{"compound": "Sc3C", "space_group": "R-3m", "system": "(11-20) surface, 4.9 Å film", "method": "HSE06", "computed Eg [eV]": 0.00}
{"compound": "tetragonal GaAuPdPt", "space_group": "P4mm", "method": "HSE06", "computed Eg [eV]": 0.00}
{"compound": "orthorhombic BiLaO₂Te", "space_group": "Fmm2", "method": "RS-DDH", "computed Eg [eV]": 1.40}
{"compound": "Ti5TaCo6", "space_group": "Cmmm", "system": "(010) surface, 18.8 Å film", "method": "PBEsol", "computed Eg [eV]": 0.00}
{"compound": "Ti2WCu4Al", "space_group": "P21/m", "system": "(010) surface, 8.4 Å film", "method": "HSE06", "computed Eg [eV]": 0.00}
{"compound": "K2Po", "space_group": "Fm-3m", "system": "(111) surface, 9.6 Å film", "method": "r²SCAN+D4", "computed Eg [eV]": 2.13}
{"compound": "TiSn2Pt2Se10", "space_group": "C2/m", "method": "r²SCAN+D3(BJ)-ATM", "remark": "doubtful: the gap is so narrow that the bands may be crossed or inverted", "computed Eg [eV]": 0.04}
{"compound": "orthorhombic NbCaO₃", "space_group": "Pnma", "system": "(001) facet, d_slab = 10.9 Å", "method": "HSE06", "computed Eg [eV]": 0.00}